Calculated properties

Compound  Space group  Method  Result
Mg2Ga  #189  DFT-r2SCAN  states at the Fermi level per eV per atom of its element (Ga 4s) 0.061; states at the Fermi level per eV per atom of its element (Ga 4p) 0.53
TiNb6Mo  #65  DFT-r2SCAN  states at the Fermi level per eV per atom of its element (Ti 3d) 1.67; states at the Fermi level per eV per atom of its element (Nb 4d) 0.99; states at the Fermi level per eV per atom of its element (Mo 4d) 0.63
Pd3CuTe  P21/m  DFT-r2SCAN  states at the Fermi level per eV per atom of its element (Pd 4d) 0.33; states at the Fermi level per eV per atom of its element (Cu 3d) 0.15; states at the Fermi level per eV per atom of its element (Te 5s) 0.077; states at the Fermi level per eV per atom of its element (Te 5p) 0.55
Ba2Au3InGa4  #115  DFT-r2SCAN  states at the Fermi level per eV per atom of its element (Ba 5d) 0.59; states at the Fermi level per eV per atom of its element (Au 5d) 0.10; states at the Fermi level per eV per atom of its element (In 5s) 0.043; states at the Fermi level per eV per atom of its element (In 5p) 0.26; states at the Fermi level per eV per atom of its element (Ga 4s) 0.050; states at the Fermi level per eV per atom of its element (Ga 4p) 0.58